First-principles data

formula	space group	theory	volume [Å³/atom]
tetragonal LuMnC	P4_2/mmc	DFT (PBEsol)	14